DFT results

Formula	Functional	Remark	Shortest distance to an Mo atom at the transition state of the lowest-barrier hop [angstrom]	Adatom z coordinate at the saddle point of the easiest hop, with the clean surface's topmost atom at z = 0 [angstrom]	QTAIM (Bader) charge at the saddle point of the lowest-barrier hop [e]	abs(ms) of the adatom from Hirshfeld partitioning, saddle point of the lowest-barrier hop [Bohr magnetons]
Hf monomer on Mo(211)	r2SCAN+rVV10	the slab's magnetism may be an artefact	2.56	1.27	0.76	0.03